Task: estimate the PBE0-D3(BJ)//ωB97X-D3(BJ) result for the dipolar dissociation (DD) channel e⁻ + YOBr → Br⁻ + [YO]⁺ + e⁻ (gas phase) (remark: not checked against measurements).
Answer: 0 K thermochemical threshold energy 6.94 eV

Q: What does PBE0-D3(BJ)//ωB97X-D3(BJ) give for the gas-phase DEA reaction SiBrI2 + e⁻ → SiBrI⁻ + I (remark: not checked against measurements)?
A: The 0 K thermochemical threshold energy is 0.01 eV.

Task: estimate the r2SCAN-D4//ωB97X-D3(BJ) result for the gas-phase ion-pair formation e⁻ + HfEt → Hf⁺ + C2H5⁻ + e⁻ (remark: not checked against measurements; an atom's spin-orbit lowering may be too small).
Answer: 0 K thermochemical threshold energy 9.60 eV

Q: What does r2SCAN-D4//ωB97X-D3(BJ) give for the gas-phase ion-pair formation e⁻ + SiCl2(OSiMe3) → SiCl2⁻ + OSiMe3⁺ (rearranged) + e⁻ (remark: not checked against measurements)?
A: The 0 K thermochemical threshold energy is 8.77 eV.

Q: What does ωB97M-V//ωB97X-D3(BJ) give for the gas-phase dissociative ionization e⁻ + GaH2(NMe3) → GaH(NMe3) + H⁺ + 2 e⁻ (remark: not checked against measurements)?
A: The 0 K thermochemical threshold energy is 15.40 eV.

Task: estimate the B2GP-PLYP-D3(BJ)//ωB97X-D3(BJ) result for the gas-phase ion-pair formation e⁻ + AlH3(NMe3) → AlH3⁻ + NMe3⁺ + e⁻ (remark: not checked against measurements).
Answer: 0 K thermochemical threshold energy 8.81 eV

Task: estimate the PBE0-D3(BJ)//ωB97X-D3(BJ) result for the gas-phase dissociative electron attachment e⁻ + SbH2(tBu) → SbH2 + tBu⁻ (remark: not checked against measurements).
Answer: 0 K thermochemical threshold energy 2.19 eV

Q: What does ωB97M-V//ωB97X-D3(BJ) give for the dipolar dissociation (DD) channel e⁻ + HfCl3Br → Br⁻ + [HfCl3]⁺ + e⁻ (gas phase) (remark: not checked against measurements)?
A: The 0 K thermochemical threshold energy is 9.00 eV.

Q: What does B2GP-PLYP-D3(BJ)//ωB97X-D3(BJ) give for the gas-phase dissociative ionization e⁻ + Zr(CH2SiMe3)Cl3 → Zr(CH2SiMe3)Cl2⁺ (rearranged) + Cl + 2 e⁻ (remark: not checked against measurements)?
A: The 0 K thermochemical threshold energy is 11.02 eV.

Q: What does PBE0-D3(BJ)//ωB97X-D3(BJ) give for the gas-phase dissociative electron attachment e⁻ + NiCl2(SMe2) → NiCl2⁻ + Me2S (remark: not checked against measurements)?
A: The 0 K thermochemical threshold energy is -1.67 eV.

Task: estimate the CCSD(T)//ωB97X-D3(BJ) result for the gas-phase dissociative electron attachment e⁻ + B(allyl)Cl2 → B(allyl)Cl⁻ + Cl (remark: not checked against measurements).
Answer: 0 K thermochemical threshold energy 3.00 eV

Task: estimate the r2SCAN-D4//ωB97X-D3(BJ) result for dissociative ionization of gaseous CoF(CO)3 by electron impact to give CoF(CO)2 + CO⁺ + 2 e⁻ (remark: not checked against measurements; a ground state's spin is unsure).
Answer: 0 K thermochemical threshold energy 15.00 eV

Q: What does r2SCAN-D4//ωB97X-D3(BJ) give for the gas-phase dissociative ionization e⁻ + BH3(thf) → BH2(thf)⁺ + H + 2 e⁻ (thf: tetrahydrofuran) (remark: not checked against measurements)?
A: The 0 K thermochemical threshold energy is 8.95 eV.

Task: estimate the ωB97M-V//ωB97X-D3(BJ) result for the gas-phase dissociative electron attachment e⁻ + MoCl5(SMe) → MoCl4(SMe)⁻ + Cl (remark: not checked against measurements; far from the other functionals; spin-contaminated).
Answer: 0 K thermochemical threshold energy -2.88 eV

Task: estimate the PBE0-D3(BJ)//ωB97X-D3(BJ) result for the gas-phase DEA reaction OsOF4 + e⁻ → OsOF3⁻ + F (remark: not checked against measurements).
Answer: 0 K thermochemical threshold energy 0.36 eV

Q: What does CCSD(T)//ωB97X-D3(BJ) give for the gas-phase dissociative electron attachment e⁻ + MoCl(PMe3) → Mo(PMe3)⁻ + Cl (remark: not checked against measurements)?
A: The 0 K thermochemical threshold energy is 4.73 eV.

Task: estimate the CCSD(T)//ωB97X-D3(BJ) result for the gas-phase ion-pair formation e⁻ + Ti(OtBu) → Ti⁺ + OtBu⁻ + e⁻ (remark: not checked against measurements; a ground state's spin is unsure; spin-contaminated).
Answer: 0 K thermochemical threshold energy 9.43 eV

Q: What does CCSD(T)//ωB97X-D3(BJ) give for the dipolar dissociation (DD) channel e⁻ + WHF2 → H⁻ + [WF2]⁺ + e⁻ (gas phase) (remark: not checked against measurements; a ground state's spin is unsure)?
A: The 0 K thermochemical threshold energy is 10.33 eV.

Q: What does B2GP-PLYP-D3(BJ)//ωB97X-D3(BJ) give for Ni⁻ production from gas-phase NiH by electron attachment with H atom loss (remark: not checked against measurements; the double hybrid and the other functionals disagree; spin-contaminated)?
A: The 0 K thermochemical threshold energy is 0.94 eV.

Task: estimate the B2GP-PLYP-D3(BJ)//ωB97X-D3(BJ) result for the gas-phase dissociative electron attachment e⁻ + NEt3 → CH3CHN(CH2CH3)2 + H⁻ (parent molecule: triethylamine) (remark: not checked against measurements).
Answer: 0 K thermochemical threshold energy 3.20 eV

Q: What does CCSD(T)//ωB97X-D3(BJ) give for the gas-phase dissociative ionization e⁻ + GaMe3(AsH3) → GaMe3⁺ + AsH3 + 2 e⁻ (remark: not checked against measurements)?
A: The 0 K thermochemical threshold energy is 8.89 eV.

Q: What does ωB97M-V//ωB97X-D3(BJ) give for the gas-phase dissociative electron attachment e⁻ + SnF2(NH2) → SnF(NH2) + F⁻ (remark: not checked against measurements)?
A: The 0 K thermochemical threshold energy is -0.43 eV.

Q: What does CCSD(T)//ωB97X-D3(BJ) give for dissociative electron attachment to gas-phase WO2I yielding I⁻ and WO2 (remark: not checked against measurements; some of this molecule's thresholds have a large triples correction)?
A: The 0 K thermochemical threshold energy is 0.42 eV.

Q: What does CCSD(T)//ωB97X-D3(BJ) give for the gas-phase dissociative ionization e⁻ + BF(OH) → B(OH) + F⁺ + 2 e⁻ (remark: not checked against measurements)?
A: The 0 K thermochemical threshold energy is 22.30 eV.